Computed values

Q: What does r²SCAN+rVV10 give for Cs3TeF (space group Pm-3m)?
A: The me* is 0.45 m_0.